First-principles data

optB86b-vdW gives rock-salt AgCl (space group Fm-3m) a second-order elastic constant C33 of 72.8 GPa, a second-order elastic constant C44 of 4.5 GPa and a second-order elastic constant C66 of 4.5 GPa. In the lab, it shows a C44 of 6.25 GPa (single crystal, 293 K, ultrasonic).